Computed values

amorphous phosphosilicate with a 1:8 phosphorus-to-silicon atom ratio (represented by Si32P4O74), reaction Si-O + HF → Si-F + H-O of one molecule with one Si-O bond, via the lowest-energy TS located among the bonds studied; PBE0-D3(BJ) on r2SCAN+rVV10 geometries (remark: barely checked against measurements; the glass is a bond-switching model; probably about 0.2 eV too low, to judge by coupled cluster on molecules; the molecule may have easier ways to react); ETS − E(lowest state of the molecule beside the bond) 0.96 eV
Si(111), with one H on each top Si atom, etch step (*Si)SiI3 → *SiI + SiI2(g) (SiI2 leaving), 1.15 nm² cell; RPBE//r2SCAN+rVV10 (remark: r2SCAN+rVV10 missed its lab check on barriers); forward barrier height ΔE‡ 1.28 eV; overall barrier height (greatest energy of any state above any preceding one, desorption steps included) 1.28 eV
amorphous SiO2 (1.4 free OH per nm²), ligand transfer O* + SO2Cl2 → O-SO2Cl* + Cl*, which hands Cl to a top Si atom (originally bonded to 4 O), lateral cell area of 1.45 nm²; rev-vdW-DF2//r2SCAN+rVV10 (remark: not checked against measurements; one patch of a glass that a learned potential made; the site is in a strained three-membered ring; the surface is metastable, as it has a lower form); reaction barrier with respect to the adsorbed reactant 2.04 eV; saddle-point energy relative to the separated reactants 1.51 eV; backward reaction barrier 2.66 eV; effective activation energy Ea,eff (largest uphill climb from any state to a later one) 2.04 eV
amorphous Si3N4 with 4.3 NH2 and 4.3 NH per nm², reaction N-H* + SiMe3(NEt2) → N-SiMe3* + HNEt2 (SiMe3(NEt2) = (diethylamino)trimethylsilane), 1.16 nm² cell; rev-vdW-DF2//r2SCAN+rVV10 (remark: r2SCAN+rVV10 missed its lab check on barriers; its edge-sharing tetrahedra may be unusually reactive; one patch of a glass that a learned potential made; the slab has a lower form); energy barrier with respect to the adsorbed state 1.43 eV; ΔE‡ relative to the separated reactants 0.71 eV
Si0.5Ge0.5(100)-(2×1), with one Cl on each dimer atom, etch step (*Ge)2GeCl2 + HCl(g) → (*Ge)GeCl3 + *GeH (HCl breaking the Ge-Ge back bond; once the site has reacted with 1 Cl2), at a site where one Ge atom starts bonded to Cl at 2.14, Cl at 2.25, Ge at 2.43, Ge at 2.53 Å, 1.22 nm² cell; HSE06-D3(BJ)//r2SCAN+rVV10 with a CCSD(T) cluster correction (remark: r2SCAN+rVV10 missed its lab check on barriers; includes the strain of a crowded layer; one random arrangement of the alloy); reaction barrier with respect to the adsorbed reactant 1.56 eV; saddle-point energy relative to the separated reactants 1.32 eV; backward reaction barrier 1.99 eV
clean Ru(0001), reaction butanal → C4H7O* + H* (by C-H scission), lateral cell area: 1.01 nm²; optB88-vdW//r2SCAN+rVV10 (remark: r2SCAN+rVV10 missed its lab check on barriers); energy barrier with respect to the adsorbed state 0.22 eV; ΔE‡ relative to the separated reactants -1.06 eV
Ge(100)-(2×1), with one H on each dimer atom, reaction Ge-H* + SiH3Cl → Ge-Cl* + SiH4, 1.28 nm² cell; rev-vdW-DF2//r2SCAN+rVV10 (remark: r2SCAN+rVV10 missed its lab check on barriers; a lower path may exist); energy barrier with respect to the adsorbed state 1.41 eV; ΔE‡ relative to the separated reactants 1.16 eV
amorphous TiO2 surface with an OH density of 4.1 nm⁻², reaction O-H* + MoO2(acac)2 → O-MoO(OH)(acac)2* (MoO2(acac)2 = bis(acetylacetonato)dioxomolybdenum), lateral cell area: 1.46 nm²; optB88-vdW//r2SCAN+rVV10 (remark: r2SCAN+rVV10 missed its lab check on barriers; a higher saddle may lie on the way; a lower path may exist; a lower, reacted state exists; one patch of a glass that a learned potential made); energy barrier with respect to the adsorbed state 1.16 eV
clean GaN(10-10), reaction In(CH3)3(g) → In(CH3)2* + CH3* (dissociative adsorption; In(CH3)2 goes to the N atom and CH3 to the Ga atom) at two bonded surface atoms (bare Ga and bare N), 1.32 nm² cell; r2SCAN+rVV10 (remark: this method missed its lab check on barriers; no saddle was found; the barrier from the intact adsorbed state is unknown); activation energy from the start of the reaction path 0.00 eV
fluorinated wurtzite ZnO (10-10) surface with an F coverage of 11.9 nm⁻², ligand transfer F* + TiCl4 → Cl* + TiFCl3, which hands Cl to a top Zn atom (originally bonded to 4 F and 1 O), lateral cell area of 1.34 nm²; RPBE//r2SCAN+rVV10 (remark: r2SCAN+rVV10 missed its lab check on barriers; a higher saddle may lie on the way; a ligand has nearly transferred in the adsorbed state; a lower path may exist; the barrier may be largely the molecule's release from another site; the saddle covers only part of the step; the surface is metastable, as it has a lower form); reaction barrier with respect to the adsorbed reactant -0.30 eV
amorphous Al2O3 surface with an OH density of 7.2 nm⁻², reaction OH* + Hacac → acac* + H2O (Hacac = acetylacetone (enol)), lateral cell area: 1.11 nm²; rev-vdW-DF2//r2SCAN+rVV10 (remark: r2SCAN+rVV10 missed its lab check on barriers; one patch of a glass that a learned potential made; the slab has a lower form); energy barrier with respect to the adsorbed state 0.61 eV; ΔE‡ relative to the separated reactants -0.66 eV
amorphous HfO2 surface with an OH density of 6.7 nm⁻², reaction C3H7Cl2OSi* + H2O → C3H8Cl2OSi + OH* at a full inhibitor layer of trichloro(propyl)silane (bound by Si(nPr)Cl3 + H* → SiC3H7Cl2* + HCl; 2.5 per nm²), lateral cell area: 1.19 nm²; HSE06-D3(BJ)//r2SCAN+rVV10 (remark: r2SCAN+rVV10 missed its lab check on layers' densities and losses; one patch of a glass that a learned potential made); energy barrier with respect to the adsorbed state 1.03 eV; ΔE‡ relative to the separated reactants 0.33 eV; energy change of reaction from isolated reactants to adsorbed products 0.15 eV; E(separated products) − E(separated reactants) 1.12 eV; by-product desorption energy 0.98 eV
bare TiN(100), reaction Ru(EtCp)(dmpd) → Ru(EtCp)* + dmpd* (Ru(EtCp)(dmpd) = (2,4-dimethylpentadienyl)(ethylcyclopentadienyl)ruthenium) at a full inhibitor layer of butanethiol (bound by BuSH → C4H9S* + ½ H2; 5.6 per nm²), less one molecule per cell,, 1.78 nm² cell; rev-vdW-DF2//r2SCAN+rVV10 (remark: not checked against measurements; from a constrained structure, not a true saddle; its electronic state is in doubt; the inhibitors move aside, over an unknown barrier; the reference layer relaxed to a lower form); energy barrier with respect to the adsorbed state 8.74 eV
clean W(110), reaction PhPO3H2 → C6H6O3P* + H* (by C-H scission; PhPO3H2 = phenylphosphonic acid), lateral cell area: 1.13 nm²; RPBE//r2SCAN+rVV10 (remark: r2SCAN+rVV10 missed its lab check on barriers); energy barrier with respect to the adsorbed state 0.94 eV; ΔE‡ relative to the separated reactants -0.68 eV